Calculations on a C atom (in C4H12GaN2; bonded to 3 H and N; C-N 1.44 Å; one of 2 alike) of the adsorbed product of the step O-H* + Ga(NMe2)3 → O-Ga(NMe2)2* + HNMe2 on hydroxyl-terminated wurtzite ZnO(0001) with bridging OH at a surface density of 5.6 nm⁻² (coverage 0.92 per nm²) with HSE06 ΔSCF on r²SCAN+rVV10 geometries (remark: not checked against measurements; the slab has an unscreened polarization field; the product may have lower forms) yield a core-level C 1s binding-energy shift (relative to C bonded to 3 H and N in gaseous Ga(NMe2)3) of -2.59 eV.
With r²SCAN+rVV10, we obtain for MoF6 on a free-standing WS2 monolayer (coverage 0.72 per nm², intact) (remark: not checked against measurements; the gap nearly closes, so it's sensitive to the cell and method) an adsorption energy (negative if bound) of -0.34 eV.
Calculations on the reaction HI(g) → I(surface) + 1/2 H2(g) on initially bare Si(111), with adatoms and rest atoms (2×2), after adsorbing 2.6 I per nm² (1.53 nm² cell) with RPBE//r²SCAN+rVV10 (remark: r2SCAN+rVV10 missed its lab check on metals; a rebuilt layer, which a real surface needn't reach) yield a mean reaction energy (from zero up to this coverage) of -1.54 eV.
With DFT (PBEsol), we obtain for a 4-atom Ir cluster on fluorinated α-Al2O3(0001), with 15.3 bridging F per nm² (unreacted with the surface) (remark: the same calculation in r2SCAN+rVV10 missed its lab check; the program warned about an electronic state) an energy of the heaped or upright form less the flat-lying form of -0.17 eV.
With r²SCAN+rVV10//rev-vdW-DF2, we obtain for the dissociation of adsorbed MoCl5 into adsorbed MoCl4 and Cl on H-precovered Mo(321) (10.8 H atoms per nm²) (1.11 nm² cell) (remark: the same calculation in rev-vdW-DF2 missed its lab check on clean surfaces' barriers; the saddle has no imaginary mode on a rigid slab; the layer rearranges into a higher form than its reference, and a lower one may exist; any barrier to entering the layer is left out; further bonds break past the saddle) an energy of the transition state relative to the gas-phase reactant of -5.60 eV.
Calculations on B_{Be}-Li_{Be} in wurtzite beryllia (in its lowest form at each charge) with hybrid DFT (HSE06) (remark: not checked against measurements) yield a lowest principal value of the elastic dipole (positive if it expands the crystal) (charge +1, Fermi level at the valence band top) of 0.2 eV, a middle principal value of the elastic dipole (positive if it expands the crystal) (charge +1, Fermi level at the valence band top) of 4.2 eV and a highest principal value of the elastic dipole (positive if it expands the crystal) (charge +1, Fermi level at the valence band top) of 7.8 eV.
With DFT (r2SCAN), we obtain for Mg_{Si}-Ti_{Si} in 4H-carborundum (in its lowest form at each charge) (remark: not checked against measurements) a relaxation volume (charge -1, Fermi level at the valence band top) of 12.9 Å³, a relaxation volume (charge -1, Fermi level at the conduction band bottom) of 12.5 Å³, a slope of the formation energy with tensile biaxial strain in the (001) plane (charge -1, Fermi level at the valence band top) of -292 meV/%, a slope of the formation energy with tensile strain under uniaxial stress along [100] (charge -1, Fermi level at the valence band top, minimum over orientations) of -160 meV/% and a slope of the formation energy with tensile strain under uniaxial stress along [100] (charge -1, Fermi level at the valence band top, maximum over orientations) of -94 meV/%.
Calculations on an O atom (bonded to 2 Ga and 1 Zn; 3.17 Å from the defect) at an O vacancy holding one H (charge +1; as H on metal; the missing O was bonded to 2 Ga and 1 Zn; nearest metals Ga at 1.8 Å, Zn at 2.0 Å, Ga at 3.1 Å, Ga at 3.5 Å and Zn at 3.6 Å) in gallium zinc oxide (amorphous, 1 Ga per 1 Zn) with DFT (r2SCAN) (remark: such values missed their lab check; a learned potential made the glass) yield a quadrupole coupling C_Q of ¹⁷O of 4.72 MHz and a field-gradient asymmetry η of 0.55.
With r²SCAN+rVV10, we obtain for the band of the O-H stretch of OH bonded to Sn (3 modes per cell) at the reacting site before the step Sn-O-H* + HfCl4 → Sn-O-HfCl3* + HCl (earlier: SnCl4 binds at O-H and loses Cl as HCl, then H2O replaces the grafted group's Cl with OH, releasing HCl (three times)) on Q³ α-cristobalite SiO2(101) surface (4.9 SiOH nm⁻²) (1.6 nm² cell) (remark: such values missed their lab check in r2SCAN+rVV10) a harmonic wavenumber (intensity-weighted mean) of 3785 cm-1, an anharmonic wavenumber (Morse estimate) of 3600 cm-1 and a harmonic wavenumber with D in place of H of 2755 cm-1.
Calculations on Sn_{In}-Zn_{In} in bixbyite indium sesquioxide (#206) (charge +1, spin 1/2, on the In site with 6 O at a mean 2.19 Å and the In site with 6 O at a mean 2.19 Å, about C1 symmetry, nucleus: Zn with 4 O at 2.01 to 2.15 Å, part of the defect, 2.63 Å from the atom with the most spin) with hybrid DFT (HSE06) (remark: a lower, rearranged state exists) yield a net spin on the atom (in its Voronoi cell) of 0.002 electrons, a net s spin on the atom (in its PAW sphere) of -0.005 electrons, a net p spin on the atom (in its PAW sphere) of -0.004 electrons and a net d spin on the atom (in its PAW sphere) of 0.012 electrons.
Calculations on Si diffusion in bulk hcp Ru with RPBE (remark: the same calculation in r2SCAN missed its lab check) yield an activation energy including any defect formation of 4.01 eV.
Calculations on an O atom (bonded to 2 In and 2 Ga; 3.35 Å from the defect) at an O vacancy (charge 0; the missing O was bonded to 3 In; nearest metals In at 1.6 Å, In at 1.8 Å, In at 2.3 Å, Ga at 3.6 Å and In at 3.8 Å) in amorphous In-Ga oxide (In:Ga = 3:1) with LAK on r²SCAN geometries (remark: such values missed their lab check; a learned potential made the glass) yield a quadrupole coupling C_Q of ¹⁷O of 1.69 MHz.
Calculations on thermal ALD of RuAl on Al-terminated RuAl(100) from RuCp2, then Al(C2H5)3 (doses: 10 Pa for 2 s then 100 Pa for 10 s, with 5 s purges) with a mean-field microkinetic model on optB88-vdW//rev-vdW-DF2 (worse than guessing on published processes) (remark: this model missed its lab check; the model has no sink for the precursor's carbon, so any that stays limits growth; the cycles deposit an excess of the co-reactant's metal; the co-reactant alone keeps depositing its own metal) yield a net Ru growth per cycle (200 °C) of 0.032 atoms/nm².
With PBE0-D3(BJ)//ωB97X-D3(BJ), we obtain for the gas-phase insertion SiBr4 + SiF2 → SiBr3SiBrF2 (remark: the same calculation in ωB97M-V missed its lab check on activation energies) an activation enthalpy at 298 K (from separated reactants, singlet path) of 38.4 kJ/mol.
With rev-vdW-DF2, we obtain for N(CH3)2* → CH3NCH2* + H* on the Mo/Si-terminated (110) surface of tetragonal MoSi2 (remark: this method missed its lab check) an activation barrier from the adsorbed reactant of 0.93 eV.
Calculations on the reactant complex of the gas-phase protolysis CuI + (CH3)2NNH2 → Cu(CH3N(CH3)NH) + HI (singlet) with r²SCAN-D4//ωB97X-D3(BJ) (remark: not checked against measurements) yield an enthalpy at 298 K relative to the separated reactants of -174.1 kJ/mol.
Calculations on the etch step (*Ge)(*Si)GeCl2 → the surface without it + GeCl2(g) (GeCl2 leaving; once the site has reacted with 1 HCl) on (100)-oriented Si0.5Ge0.5 with a 2×1 surface whose dimer atoms each carry one Cl (at the Ge that starts bonded to Cl at 2.17, Cl at 2.18, Si at 2.41 and Ge at 2.45 Å, whose 2.41 Å bond breaks, whose 2.45 Å bond breaks, 1.22 nm² cell) with HSE06-D3(BJ)//r²SCAN+rVV10 (remark: r2SCAN+rVV10 missed its lab check on barriers; includes the strain of a crowded layer; one random arrangement of the alloy) yield an activation barrier of 1.65 eV, a reverse barrier (from an intermediate) of 0.97 eV and an overall barrier (largest rise from any state to a later one, desorption included) of 2.21 eV.
With PBEsol on r²SCAN geometries, we obtain for substitutional vanadium on an zirconium site in a-Ni50Zr50 (mean over sites) (remark: not checked against measurements; a learned potential made the glass; only 1 site gave a value; sites were chosen for an easy hop of the host's atom) a binding energy to a neighbouring Zr vacancy (positive if they attract) of -0.13 eV and a barrier to hop into a neighbouring Zr vacancy of 0.68 eV.
With PBEsol ΔSCF on r²SCAN+rVV10 geometries, we obtain for a surface Hf atom (bonded to 6 O, and to O of the adsorbate; 2.0 Å below the adsorbate-free surface's top heavy atom) beside intact adsorbed MeOH on HfO2(-111) (monoclinic, hydroxylated, 2.3 terminal OH + 2.3 bridging OH + 2.3 H2O per nm²) (coverage 0.76 per nm²) (remark: its lab check passed, but had no case like this; less sure for a transition metal in a compound) a core-level Hf 4f7/2 binding-energy shift (relative to the substrate's own line) of 0.26 eV.
With LDA on r²SCAN+rVV10 geometries, we obtain for free-standing TiO2 in the rutile structure (P42/mnm, (110) slab, thickness = 6 cation layers) (2×1 cell, bare, doped with 1 Ta for Ti and 1 N for O per 38 Å² cell, dopants in the second cation layer) (remark: not checked against measurements) a solution energy (taking up monoclinic TaON and giving off rutile TiO2) of 0.523 eV per Ta and a change on doping in the vacuum-level step (face near the dopants minus far face) of 0.11 eV.
With DFT (LDA), we obtain for wurtzite GaN with Li on 4.17% of the cation sites and Ta on 4.17% of the cation sites (stress-free, one quasi-random Ga44Li2Ta2N48 cell) (remark: the same calculation in r2SCAN+rVV10 missed its lab check) an optical permittivity perpendicular to c of 5.82 and an optical permittivity along c of 6.05.
Calculations on the reaction Ti(CH3)2Cp2(g) + SiCl4(g) → TiSi(s) + 6 C2H2(g) + 4 HCl(g) with ωB97M-V with measured sublimation enthalpies and rev-vdW-DF2's formation energy of the solid (remark: this method missed its lab check) yield a reaction enthalpy at 298 K of 15.25 eV.
With r²SCAN+rVV10, we obtain for the band of the scissor of NH2 bonded to Si (one mode per cell) at the reacting site before the step N-H* + SiCl4 → N-SiCl3* + HCl on β-Si3N4(0001) covered with NH2 (6.0 nm⁻²) and NH (6.0 nm⁻²) (1.5 nm² cell) (remark: not checked against measurements) an infrared intensity (per cell, field normal to the surface) of 30 km/mol.
With r²SCAN on HSE06 geometries, we obtain for C_{B}-V_{B} in cubic boron nitride (charge +1, spin 3/2, about Cs symmetry, nucleus: B with 4 N at 1.53 to 1.57 Å, 3.08 Å from the atom with the most spin, mean of 2 alike) (remark: the sign means little, as η is near 1) a quadrupole coupling eQVzz/h of ¹¹B of 0.26 MHz.
With harmonic transition-state theory on RPBE//rev-vdW-DF2, we obtain for the reaction SiHCl3* → SiHCl2* + Cl* on Si-terminated IrSi(011) (axes b < a < c) precovered with 19.1 Ir per nm² (1.57 nm² cell) (remark: the surface itself rearranges; the saddle is mainly another motion than the bond's breaking) a log10 of the reaction probability per collision from the gas (300 °C) of -10.9.
With HSE06 ΔSCF on r²SCAN geometries, we obtain for a Ga atom (neighbours O at 1.81, 1.82 and 1.89 Å; H at 1.65 Å; nearest metal In at 3.30 Å; 1.65 Å from the defect) at an O vacancy holding two H (charge 0; as two H on metals; the missing O was bonded to 2 In and 1 Ga; nearest metals Ga at 1.9 Å, In at 2.0 Å, In at 2.1 Å, In at 3.4 Å and In at 3.8 Å) in indium gallium oxide (amorphous, 2 In per 1 Ga) (remark: not checked against measurements; a learned potential made the glass; the structure isn't a minimum in HSE06; includes a lasting rearrangement of the glass) a core-level Ga 2p binding-energy shift (relative to its element's mean in the defect-free film) of -0.18 eV.
With ωB97M-V//ωB97X-D3(BJ), we obtain for the gas-phase ligand exchange NbCp(CO)4 + Al(CH3)3 → Nb(CH3)(CO)4 + Al(CH3)2Cp a Eckart tunneling factor at the highest transition state (100 °C) of 1, a Eckart tunneling factor at the highest transition state (200 °C) of 1, a Eckart tunneling factor at the highest transition state (300 °C) of 1 and a Eckart tunneling factor at the highest transition state (400 °C) of 1.
With r²SCAN+rVV10//rev-vdW-DF2, we obtain for Rh(CF3C(O)CC(CF3)O)* → Rh* + CF3C(O)CC(CF3)O* on Rh(100) (remark: this method puts whole depositions too far uphill; a bond is so stretched that an adsorbate may be little more than its pieces; a ligand is bound by another atom than usual) a reaction energy (each species adsorbed separately) of -0.10 eV.
Calculations on the removal of one surface atom as Zr(g) on bare ZrN(100) following chlorine adsorption, 19.1 × 10¹⁴ cm⁻² Cl added (0.84 nm² cell) with RPBE//r²SCAN+rVV10 (remark: not checked against measurements; a rebuilt layer, which a real surface needn't reach; an upper bound; its electronic state is in doubt; the slab may be too thin) yield a removal energy (at the easiest site found, with any ligands taken from the surface) of 10.46 eV.
With hybrid DFT (HSE06), we obtain for Al_{Hf}-F_{O} in ordered Hf0.5Zr0.5O2 (#7) (polar orthorhombic phase, Hf and Zr in alternate (001) planes, charge +1, spin 1/2, on the O site with 2 Hf and 1 Zr at a mean 2.11 Å, about C1 symmetry, nucleus: Zr with 7 O at 2.02 to 2.43 Å, 2.43 Å from the atom with the most spin) (remark: a lower, rearranged state exists) a quadrupole coupling eQVzz/h of ⁹¹Zr of -51.8 MHz, a field-gradient asymmetry η of 0.22, a net spin on the atom (in its Voronoi cell) of -0.008 electrons, a net s spin on the atom (in its PAW sphere) of -0.001 electrons, a net p spin on the atom (in its PAW sphere) of -0.001 electrons and a net d spin on the atom (in its PAW sphere) of -0.005 electrons.
Calculations on Ca_{Ga}-In_{Ga} in beta-gallia (charge 0, spin 1/2, on the Ga site with 6 O at a mean 2.00 Å and the Ga site with 6 O at a mean 2.00 Å, about C1 symmetry, nucleus: Ca with 6 O at 2.14 to 2.32 Å, part of the defect, 2.32 Å from the atom with the most spin) with DD-PBE0 on HSE06 geometries yield a quadrupole coupling eQVzz/h of ⁴³Ca of -4.12 MHz and a net spin on the atom (in its Voronoi cell) of -0.001 electrons.
With DFT (r2SCAN), we obtain for interstitial B at the Σ5 (210)[001] symmetric tilt grain boundary in fcc Cu (one B atom per 0.14 nm² of boundary, pulled along its normal at 0 K with the lateral lattice held, 30-site bicrystal 3.6 Å across at its narrowest with boundaries 12 Å apart) (remark: not checked against measurements; usually a few % past an instability) an ideal tensile strength (the highest normal stress) of 21.6 GPa.